{"compound": "Cd2SeTe2Zn", "space_group": "Cmc21, no. 36", "system": "vacant Te site", "method": "HSE06", "transition level above valence band (+2/0) [eV]": 0.90, "transition level below conduction band (+2/0) [eV]": 0.85}
{"compound": "ordered Cd0.2Zn0.8Se", "space_group": "R3m, no. 160", "system": "Li-on-Cd substitution", "method": "r2SCAN with HSE06 band edges", "remark": "further charges may be stable", "transition level above valence band (0/-1) [eV]": 0.27, "transition level below conduction band (0/-1) [eV]": 1.63}